Y<sub>3</sub>IrAl<sub>3</sub>Sn<sub>2</sub> in P-62m, #189; r²SCAN; volume per atom: 21.8 Å3/atom
Cu2PrSn2 in P4/nmm, No. 129; r²SCAN; volume per atom: 21.1 Å3/atom
La6YTe8 in Fm-3m; r²SCAN+rVV10; volume per atom: 35.4 Å3/atom
MgRu5Al6 in Immm; r²SCAN; volume per atom: 13.7 Å3/atom